Computed values

According to r²SCAN+U, CoV<sub>2</sub>F<sub>9</sub> (C2) has a saturation magnetization of 0.41 T and a spin polarization at the Fermi level of 100 %.
At the DFT-r2SCAN level, Co<sub>3</sub>RhAl<sub>4</sub> (P4/mmm) shows a saturation magnetization of 0.033 T and a spin polarization at the Fermi level of 17 %.
According to r²SCAN+U+rVV10, TlPuTiCl6 (C2/c) has a saturation magnetization of 0.30 T.
According to DFT-r2SCAN, SrSn<sub>2</sub>F<sub>11</sub> (Cmmm) has a saturation magnetization of 0.048 T.
According to r²SCAN+U, NaMgMoF<sub>6</sub> (P-31c) has a saturation magnetization of 0.30 T.
According to DFT-r2SCAN, CrFeB (Pnma) has a saturation magnetization of 1.19 T and a spin polarization at the Fermi level of 16 %.
At the DFT-r2SCAN level, TiCrNi14 (P4/mmm) shows a saturation magnetization of 0.28 T and a spin polarization at the Fermi level of -83 %.
According to DFT-r2SCAN, MnIrGe<sub>2</sub> (Pmmn) has a saturation magnetization of 0.63 T and a spin polarization at the Fermi level of -2 %.